Computed values

compound & theory & remark & result \\
\hline
Pnma LaBO3(101) on Pnma Sr3GeO(010) & r2SCAN+rVV10 & - & work per unit area to separate the interface into two free surfaces 1.25 J m⁻²; closest atomic contact across the interface 2.24 Å; interfacial dipole -0.14 eV \\
Fm$\bar{3}$m HfO$_2$(111)/C2/c BeP$_2$(11$\bar{1}$) junction & r2SCAN+rVV10 & - & work per unit area to separate the interface into two free surfaces 1.37 J m⁻²; closest atomic contact across the interface 1.59 Å; interfacial dipole -0.76 eV \\
crystalline CdNb–a-Al$_2$O$_3$ interface & r2SCAN & a learned potential made the glass & Φ$_m$,vac (separated metal slab) 4.047 eV; unrelaxed interfacial separation energy per unit area 1.701 J m⁻² \\
P6$_3$mc ZnO(10$\bar{1}$0)/Cmc2$_1$ Zn$_2$PN$_3$(100) junction & r2SCAN+rVV10 & - & work per unit area to separate the interface into two free surfaces 1.34 J m⁻²; closest atomic contact across the interface 1.99 Å; interfacial dipole 0.21 eV \\
Al-terminated Ta$_2$AlC(0001) with an In(101) overlayer & r2SCAN+rVV10 & - & reversible work per unit area to separate the interface into two free surfaces 1.77 J m⁻²; work of adhesion (capped at twice the metal surface energy) 1.03 J m⁻²; angle of contact 0 degrees; interface distance d$_{int}$ 2.54 Å \\
crystalline NbRu–a-Al$_2$O$_3$ interface, interfacial oxygen 2 nm⁻² & r2SCAN with HSE06 band edges & a learned potential made the glass; doubtful & p-type Schottky barrier height 4.034 eV \\
P6$_3$/mmc Nd(0001)/Pm$\bar{3}$m NdZn(110) junction & r2SCAN+rVV10 & - & work per unit area to separate the interface into two free surfaces 1.95 J m⁻²; closest atomic contact across the interface 2.98 Å; contact potential difference Φ(Nd) − Φ(NdZn) 0.05 eV \\
Fm$\bar{3}$m K$_2$Se(110)/I4/mmm SrO$_2$(001) junction & r2SCAN+rVV10 & - & work per unit area to separate the interface into two free surfaces 0.35 J m⁻²; closest atomic contact across the interface 2.63 Å; interfacial dipole -0.11 eV \\
I4mm BaSrTi$_2$O$_6$(110) [perovskite (100)]/Pm$\bar{3}$m KTaO$_3$(100) & r2SCAN+rVV10 with HSE06 band edges & - & hole barrier from BaSrTi$_2$O$_6$ into KTaO$_3$ 0.81 eV; electron barrier from KTaO$_3$ into BaSrTi$_2$O$_6$ 0.69 eV \\
I4/mmm Cs2HgO2(101) on Pnnm In4Se3(010) & r2SCAN+rVV10 & - & work per unit area to separate the interface into two free surfaces 0.44 J m⁻²; closest atomic contact across the interface 2.16 Å; interfacial dipole -2.80 eV \\
F$\bar{4}$3m CdSe(110)/F$\bar{4}$3m InAs(110) & r2SCAN+rVV10 with HSE06 band edges & this method missed its lab check & electron barrier from InAs into CdSe 0.29 eV \\
GaN channel with an a-Sc$_{0.6}$Ga$_{0.4}$O$_{1.5}$ dielectric & r2SCAN with hybrid band edges & a learned potential made the glass & hole tunneling barrier 0.991 eV \\
ZrB$_2$–SiGe(100) interface & r2SCAN with HSE06 band edges & this method failed its lab check & n-type Schottky barrier height 0.64 eV; p-type Schottky barrier height 0.39 eV \\
P63/mmc Zr(0001) on Pbcn MgNb2O6(100) & r2SCAN+rVV10 with HSE06 band edges & this method failed a lab check: a barrier's change between two metals on one substrate & n-type Schottky barrier height 0.89 eV; p-type Schottky barrier height 4.29 eV \\
P6/mmm SrAg$_5$(10$\bar{1}$0)/I4/mmm Bi$_2$O$_2$Se(112) junction & r2SCAN+rVV10 & this method failed a lab check: work of separation & work per unit area to separate the interface into two free surfaces 1.56 J m⁻² \\
crystalline Cr3Pt on amorphous HfO2 & r2SCAN & a learned potential made the glass; this method failed its lab check & effective work function (EWF) 4.239 eV \\
MgGa$_2$–GaN(10$\bar{1}$0) interface & r2SCAN & - & interface energy per unit area 0.95 J m⁻² \\
P$\bar{4}$m2 InGaAs$_2$(100) [zincblende (110)]/Cmc2$_1$ Sr$_2$Nb$_2$O$_7$(010) junction & r2SCAN+rVV10 & - & work per unit area to separate the interface into two free surfaces 0.80 J m⁻²; closest atomic contact across the interface 2.33 Å; interfacial dipole 0.93 eV \\
I$\bar{4}$2d CdSiAs$_2$(110)/I$\bar{4}$2d ZnSnP$_2$(110) & r2SCAN+rVV10 with dielectric-dependent hybrid r2SCAN band edges & not checked against measurements & hole barrier from CdSiAs$_2$ into ZnSnP$_2$ 0.16 eV; electron barrier from ZnSnP$_2$ into CdSiAs$_2$ -0.08 eV \\
P$\bar{3}$m1 Mg$_3$Sb$_2$(0001)/Pnma GeSe(100) junction & r2SCAN+rVV10 & - & work per unit area to separate the interface into two free surfaces 0.69 J m⁻²; closest atomic contact across the interface 2.70 Å; interfacial dipole -0.68 eV \\
a-SiO$_2$/largely crystalline HfO$_2$ stack with a dipole layer of 50% Be/50% Ce oxide & r2SCAN & a learned potential made the glass & threshold voltage shift -0.338 V; thickness increase 2.031 Å; relative energy per cation (crystalline oxide = 0) 0.513 eV \\
baddeleyite-type HfO$_2$(001) with a Cu(111) overlayer & r2SCAN+rVV10 & - & interface distance d$_{int}$ 1.75 Å \\
CaGe$_2$–diamond(111) interface & r2SCAN with HSE06 band edges & this method failed its lab check & n-type Schottky barrier height 3.94 eV; p-type Schottky barrier height 1.35 eV \\
Fm$\bar{3}$m CaO(100)/Amm2 BaTiO$_3$(010) & r2SCAN+rVV10 with HSE06 band edges & - & hole barrier from CaO into BaTiO$_3$ 1.32 eV; electron barrier from BaTiO$_3$ into CaO 3.11 eV \\
P21/c As2Se3(010) on I-42d AgAlSe2(101) & r2SCAN+rVV10 & - & work per unit area to separate the interface into two free surfaces 0.29 J m⁻²; closest atomic contact across the interface 2.67 Å; interfacial dipole -0.51 eV \\
WSi$_2$–ZnO(10$\bar{1}$0) interface & r2SCAN & - & interface energy per unit area 1.80 J m⁻² \\
YAl0.5Sc0.5O3/Na0.5Ag0.5SbO3 on YAl0.5Sc0.5O3(001) & a dielectric-dependent hybrid with spin–orbit coupling & this method failed a lab check: barrier for electrons & electron barrier from YAl$_{0.5}$Sc$_{0.5}$O$_3$ into Na$_{0.5}$Ag$_{0.5}$SbO$_3$ -4.608 eV \\
MoNi4 on CdS(10-10) & r2SCAN with HSE06 band edges & this method failed its lab check & n-type Schottky barrier height 0.31 eV; p-type Schottky barrier height 1.86 eV \\
Ir(001) on MgO(110) (rock salt structure) & r2SCAN+rVV10 & - & interface distance d$_{int}$ 2.18 Å \\
Cm AlGa$_3$N$_4$(010) [wurtzite (11-20)]/P$\bar{4}$m2 AlGaAs$_2$(100) [zincblende (110)] junction & r2SCAN+rVV10 & - & work per unit area to separate the interface into two free surfaces 1.30 J m⁻²; closest atomic contact across the interface 1.86 Å; interfacial dipole -0.34 eV \\
NbPd3 on 6H-SiC(0001) & r2SCAN & - & interface energy per unit area 1.39 J m⁻² \\
P6$_3$/mmc V$_2$AlC(0001)/R$\bar{3}$m CuRhO$_2$(11$\bar{2}$0) contact & r2SCAN+rVV10 with HSE06 band edges & this method failed a lab check: a barrier's change between two metals on one substrate & n-type Schottky barrier height 1.18 eV; p-type Schottky barrier height 1.11 eV \\